Calculated properties

Crystal & Functional & Remark & ΔH$_{diss}$ at 298 K [kJ/mol] & Reaction entropy ΔS$_{r}$ (298 K, 1 bar) [J/(mol K)] \\
\hline
gas-phase reaction [Ba(OiPr)2]2 → 2 Ba(OiPr)2 & PBE0-D3(BJ) & not checked against measurements & 203.5 & 231 \\